DFT results

r2SCAN+rVV10 run on MgV2O6 (space group C2) finished: shear modulus = 6.2 GPa, modulus of elasticity in tension = 15.9 GPa
r2SCAN run on PrNi2Si2 (space group I4/mmm) finished: shear modulus = 74 GPa, modulus of elasticity in tension = 186 GPa
r2SCAN run on LuSF (space group Pnma) finished: shear modulus = 58 GPa
r2SCAN run on ordered Sn₀.₅Ge₀.₅Te (space group P4/mmm) finished: shear modulus = 36 GPa, modulus of elasticity in tension = 86 GPa